When the reaction O-[C3H9Si]* + Ru(acac)2(CO)2 → O-Ru(acac)(CO)2* + [C3H9Si]acac (Ru(acac)2(CO)2 = bis(acetylacetonato)dicarbonylruthenium) at a full inhibitor layer of (dimethylamino)trimethylsilane (bound by SiMe3(NMe2) + H* → SiC3H9* + C2H7N; 2.8 per nm²), less one molecule per cell, on amorphous SiO2 surface bearing 4.1 OH groups per nm² (1.45 nm² surface unit cell, gas-phase pressure of 10 Pa) is calculated with transition-state theory on ωB97M-V//r2SCAN+rVV10 (remark: not checked against measurements; a higher saddle may lie on the way; crowded by its periodic images; one patch of a glass that a learned potential made; the slab has a lower form; with estimated vibrations), the log10 k_fwd (k_fwd in s⁻¹, adsorbed reactant) at 250 °C is -15.4.
We ran transition-state theory on rev-vdW-DF2//r2SCAN+rVV10 on the reaction Co(CO)3(NO) → Co(CO)3* + NO* at a full inhibitor layer of aniline (bound by aniline → C6H6N* + ½ H2; 5.4 per nm²), less one molecule per cell, on clean Cu(111) (1.48 nm² surface unit cell, gas-phase pressure of 10 Pa) (remark: not checked against measurements; from a constrained structure, not a true saddle; the top may be a constrained point on the way into the layer; with estimated vibrations) and found that its log10 k_fwd (k_fwd in s⁻¹, adsorbed reactant) at 250 °C is -4.0.